DFT results

K3La(PO4)2 in No. 11
functional: r2SCAN
principal EFG component Vzz at the La site: -11.7 ×10²¹ V/m²
EFG asymmetry parameter η at the La site: 0.61
unsigned quadrupole coupling constant (QCC) of La: 58.2 MHz
highest zero-field quadrupole resonance frequency of the La nuclei: 12.0 MHz